Calculated properties

formula  space group  system  functional  remark  result  experiment
NbGaGe (110)  No. 43  -  r²SCAN  -  workfunction 4.42 eV  -
LaNi$_4$(AsO$_3$)(AsO$_5$)(AsO$_4$)  No. 1  -  r2SCAN+U+rVV10  -  cell volume per atom 11.4 Å³/atom  -
MgNi$_4$O$_8$  No. 166  -  r2SCAN+U  -  shear modulus G 74 GPa; elastic modulus 183 GPa  -
Na$_2$LiAlF$_6$  No. 14  -  r2SCAN+rVV10  -  mass density 3.16 g cm⁻³; formation energy with respect to competing phases -5 meV atom⁻¹; cohesive energy of the solid 4.77 eV/atom  -
Bi$_2$MgO$_4$  No. 12  -  r²SCAN  -  calculated band gap 2.57 eV  -
Ag$_2$GaAlS$_4$  No. 82  -  HSE06  -  total magnetic moment per atom 0.00 μB/atom  -
GdCoGa$_2$  No. 65  -  BEEF-vdW  the magnetic order is undecided  site magnetic moment (max.) 6.97 μB; saturation magnetization 0.00 T; magnitude of the spin polarization at the Fermi level 0.00 %; energy of the lowest non-ferromagnetic order relative to the ferromagnetic state -5 meV per magnetic atom  -
trilithium arsenate (Li$_3$AsO$_4$)  No. 31  -  r²SCAN  -  calculated smallest valence-to-conduction band separation at the same k-point 5.26 eV  -
hexagonal tungsten disilicide  -  -  r2SCAN+rVV10  -  compression modulus 241 GPa  WSi2 (I4/mmm): bulk modulus = 222 GPa
Hg$_2$BeTe$_3$  No. 9  -  HSE06  -  calculated smallest valence-to-conduction band separation at the same k-point 1.16 eV; bandgap calculated with spin–orbit coupling (SOC) 0.89 eV  -
BaPt$_5$Ge$_{12}$  No. 12  -  r²SCAN  -  mass density 9.60 g cm⁻³; formation energy with respect to competing phases 21 meV atom⁻¹; cohesive energy of the solid 4.67 eV/atom; total DOS at the Fermi energy 0.26 per eV per atom  -
BaCaTi$_2$O$_6$  No. 225  -  r²SCAN  -  formation energy -3.37 eV/atom  -
PdIn$_{12}$V$_3$O$_{28}$  No. 1  -  r²SCAN  -  shear modulus G 65 GPa; elastic modulus 169 GPa  -
Ca$_4$HfTiO$_8$  No. 58  -  HSE06  -  calculated smallest valence-to-conduction band separation at the same k-point 4.67 eV; bandgap calculated with spin–orbit coupling (SOC) 4.66 eV; mass density 4.84 g cm⁻³; formation energy with respect to competing phases 44 meV atom⁻¹  -
Au2TlBi2  C2/m  (100) surface  r2SCAN+rVV10  -  specific surface energy 0.56 J m⁻²  -
monosodium phosphoramidate (NaPO$_3$NH$_3$)  No. 173  (10-11) slab  r²SCAN  -  specific surface energy 0.74 J m⁻²  -
CuCd$_2$AlSe$_4$  No. 82  -  r2SCAN+rVV10  -  total magnetic moment per atom 0.00 μB/atom  -
Ga$_2$Ti$_2$O$_7$  No. 14  -  r²SCAN  -  cell volume per atom 12.5 Å³/atom  -
IrAsSe  No. 198  -  r2SCANh  -  calculated band gap 2.15 eV  -
BiTiO$_3$Br  No. 12  -  HSE06  -  calculated band gap 3.45 eV  -
Ca$_4$PtO$_6$  No. 167  -  r²SCAN  -  calculated smallest valence-to-conduction band separation at the same k-point 2.89 eV  -
TlV5Se8  Cm  (20-1) surface  r²SCAN  -  adsorption energy E$_{ads}$ of H at the r2SCAN level 0.54 eV  -
Zr5C4  R-3m  (0001) surface  r²SCAN  -  adsorption energy E$_{ads}$ of F at the r2SCAN level -2.938 eV  -
NaSrSnNbO$_6$  No. 216  -  r2SCAN+rVV10  -  formation energy -2.65 eV/atom  -